r2SCAN run on LaIrO3 (0 0 1) (Pnma, no. 62), terminated by 2 O over O finished: calculated electronic band gap of the surface = 0.00 eV
r2SCAN run on BiGaTeO6 (P312), (0001) surface, ending in half a plane of Bi over 3 O finished: calculated electronic band gap of the surface = 2.84 eV
r2SCAN+rVV10 run on SrYAgSe3 (0 0 1) (Cmcm, no. 63), terminated by half a layer of SrAgSe over Se finished: calculated electronic band gap of the surface = 1.48 eV
r2SCAN+rVV10 run on C13H13AgN4O3S (P-1), (10-1) surface, ending in 2 H over C2H and C3H finished: calculated electronic band gap of the surface = 1.85 eV
r2SCAN run on BaSr2O3 (0 0 1) (Immm, no. 71), terminated by half a layer of BaO over Sr finished: calculated electronic band gap of the surface = 2.40 eV
r2SCAN run on LaGaTeO6 (10-11) (P-31c, no. 163), terminated by half a layer of La over O finished: calculated electronic band gap of the surface = 3.07 eV
r2SCAN run on CaCu2O3 (1 1 0) (Pmmn, no. 59), terminated by half a layer of O over Cu, O and Ca finished: calculated electronic band gap of the surface = 0.66 eV
r2SCAN run on LuMoO4Br (0 1 0) (P-1, no. 2), terminated by OBr over LuO finished: calculated electronic band gap of the surface = 2.28 eV
r2SCAN+rVV10 run on Bi3GaS6 (1 3 0) (Cmc2_1, no. 36), terminated by S over BiS finished: calculated electronic band gap of the surface = 1.58 eV
r2SCAN run on Ba(NO3)Cl (1 0 0) (Pnma, no. 62), terminated by Ba over O finished: calculated electronic band gap of the surface = 3.39 eV
r2SCAN run on LiSrP3O9 (0 1 0) (P-1, no. 2), terminated by O over O, O and P finished: calculated electronic band gap of the surface = 5.86 eV
r2SCAN+U run on Ca4NiO6 (01-12) (R-3c, no. 167), terminated by half a layer of Ca over O finished: calculated electronic band gap of the surface = 1.62 eV
r2SCAN+U run on ZnMo2O4 (1 1 1) (Fd-3m, no. 227), terminated by half a layer of Mo over Zn finished: calculated electronic band gap of the surface = 0.68 eV
r2SCAN run on Ba3CaRu2O9 (P63/mmc), (0001) surface, ending in half a plane of Ca over 3 O finished: calculated electronic band gap of the surface = 1.00 eV
r2SCAN run on SiO2 (I-43m), (110) surface, ending in half a plane of O over 2 Si finished: calculated electronic band gap of the surface = 2.43 eV
r2SCAN+U run on angelellite (Fe4O3(AsO4)2), (1 0 -2) slab, terminated by O over O and O finished: calculated electronic band gap of the surface = 2.40 eV